DFT results

Formula, System, Functional, C-In bond length of the newly formed bond in the product [angstrom], Br-N bond length of the newly formed bond in the product [angstrom]
clean InN(10-10), "reaction CBr4(g) → CBr3* + Br* (dissociative adsorption; CBr3 goes to the In atom and Br to the N atom) at two bonded surface atoms (bare In and bare N), 1.61 nm² cell", r2SCAN+rVV10, 2.24, 1.95